Computed values

Task: estimate the r2SCAN meta-GGA result for Na$_{2}$MgGeO$_{4}$ (I$\bar{4}$).
Answer: shear modulus 28.1 GPa and Young's modulus 73.9 GPa

Q: What does r2SCAN meta-GGA give for CaCd$_{2}$Al (Cmcm)?
A: The shear modulus is 34 GPa and the Young's modulus is 85 GPa.

Task: estimate the r2SCAN meta-GGA result for Mn$_{3}$Fe (Immm).
Answer: shear modulus 77 GPa and Young's modulus 180 GPa

Q: What does r2SCAN meta-GGA give for La$_{3}$Ga$_{3}$Al$_{2}$SnO$_{14}$ (P321)?
A: The shear modulus is 50 GPa and the Young's modulus is 135 GPa.

Task: estimate the r2SCAN+U result for CaV$_{3}$O$_{6}$ (P2$_{1}$/c).
Answer: shear modulus 87 GPa and Young's modulus 222 GPa

Task: estimate the r2SCAN+rVV10 result for Sc4AsS3 (R-3m).
Answer: shear modulus 64 GPa and Young's modulus 158.8 GPa

Q: What does r2SCAN meta-GGA give for KNa(OH)$_{2}$ (P2$_{1}$/m)?
A: The shear modulus is 15 GPa and the Young's modulus is 37 GPa.

Q: What does r2SCAN meta-GGA give for CaSO4 (P6222)?
A: The shear modulus is 37 GPa and the Young's modulus is 94 GPa.
In experiments on CaSO4 (anhydrite, Cmcm), the shear modulus is 34 GPa and the Young's modulus is 87 GPa.

Task: estimate the r2SCAN meta-GGA result for CdIn$_{2}$SiAs$_{4}$ (I$\bar{4}$2m).
Answer: shear modulus 31 GPa and Young's modulus 81 GPa

Q: What does r2SCAN meta-GGA give for ZrTi$_{2}$S (Cmcm)?
A: The shear modulus is 86 GPa and the Young's modulus is 216 GPa.

Q: What does r2SCAN+rVV10 give for HgPdTeO$_{6}$ (P$\bar{3}$1c)?
A: The shear modulus is 38 GPa and the Young's modulus is 103 GPa.

Q: What does r2SCAN meta-GGA give for CuAlSnSe$_{4}$ (I$\bar{4}$)?
A: The shear modulus is 23 GPa and the Young's modulus is 57 GPa.

Q: What does r2SCAN meta-GGA give for HfIrGe (Pnma) (non-spin-polarized)?
A: The shear modulus is 95.9 GPa and the Young's modulus is 250 GPa.

Task: estimate the r2SCAN meta-GGA result for CuScSeS (C2/m).
Answer: shear modulus 34 GPa and Young's modulus 88 GPa

Q: What does r2SCAN meta-GGA give for PaCF (C2/m)?
A: The shear modulus is 67.8 GPa and the Young's modulus is 173 GPa.

Q: What does r2SCAN meta-GGA give for ZrB (R$\bar{3}$m)?
A: The shear modulus is 92 GPa and the Young's modulus is 231 GPa.

Task: estimate the r2SCAN+rVV10 result for Na$_{6}$(PO$_{4}$)$_{2}$·H$_{2}$O (C2/c).
Answer: shear modulus 32 GPa and Young's modulus 80 GPa

Q: What does r2SCAN meta-GGA give for α-Bi?
A: The shear modulus is 13.9 GPa and the Young's modulus is 35.9 GPa.
When it is measured, the shear modulus is 12.75 GPa (A7, 298 K) and the Young's modulus is 31.7 GPa (in tension).

Task: estimate the r2SCAN meta-GGA result for CaNi$_{4}$As$_{2}$ (P4$_{2}$/mnm).
Answer: shear modulus 65 GPa and Young's modulus 169 GPa

Task: estimate the r2SCAN meta-GGA result for SrPd$_{2}$As$_{2}$ (I4/mmm).
Answer: shear modulus 38 GPa and Young's modulus 99 GPa

Q: What does r2SCAN meta-GGA give for orthorhombic SmMnO$_{3}$?
A: The shear modulus is 76 GPa and the Young's modulus is 198 GPa.

Q: What does r2SCAN meta-GGA give for Mn3GeC (Pm-3m)?
A: The shear modulus is 62 GPa and the Young's modulus is 154 GPa.

Task: estimate the r2SCAN meta-GGA result for ScHf (P$\bar{6}$m2).
Answer: shear modulus 51 GPa and Young's modulus 127 GPa

Task: estimate the r2SCAN meta-GGA result for NaAlP (C2/m).
Answer: shear modulus 23 GPa and Young's modulus 59 GPa